Calculated properties

Formula & Case & Functional & Remark & net Hf growth per cycle at 100 °C [atoms/nm²] & net N growth per cycle at 100 °C [atoms/nm²] & net Hf growth per cycle at 200 °C [atoms/nm²] & net N growth per cycle at 200 °C [atoms/nm²] \\
\hline
thermal ALD process for HfN with HfF4 as the first precursor and (CH3)3CNH2 as the second reactant on Hf- and N-co-terminated HfN(100) & doses: 10 Pa for 2 s then 100 Pa for 10 s, with 5 s purges & a mean-field microkinetic model on rev-vdW-DF2 (worse than guessing on published processes) & this model missed its lab check; the model lacks some of a nitride's states, so a lack of growth may be false; no growth of HfN; that may be false, as this functional puts deposition too far uphill; growth may be false, as a reactant would probably just condense & 0.00 & 0.00 & 0.00 & 0.00 \\